compound & system & method & remark & result \\
\hline
hydrogenated amorphous silicon carbide (a-SiC:H, 42 at.% H, Si40C44H60 cell) & reaction Si-CH3 + NH3 → Si-NH2 + CH4 of one molecule with one Si-CH3 bond, one representative site: d(Si–C) = 1.89 Å, attacked Si neighbors 4 C, leaving C neighbors 3 H + 1 Si, ∠Si–C–X = 104°, 109°, 122° from this bond & r²SCAN+rVV10 & the glass is a bond-switching model & ZPVE contribution to the reactant-complex energy (w.r.t. the infinitely separated molecule and glass) 0.04 eV; zero-point energy (ZPE) contribution to the transition state energy, referenced to the isolated molecule and the empty glass -0.02 eV; ΔZPE of reaction (free gas + empty glass → reacted glass + gas-phase by-product) -0.01 eV \\
initially bare Si0.5Ge0.5(100), with buckled dimers (p(2×2)), after adsorbing 6.5 HF per nm² & 1.23 nm² cell & HSE06//r²SCAN+rVV10 & a rebuilt layer, which a real surface needn't reach; one random arrangement of the alloy; r2SCAN+rVV10 missed its lab check on level shifts & vacuum-level shift ΔE_vac from the unmodified surface, with the slab-interior potential as reference 0.65 eV \\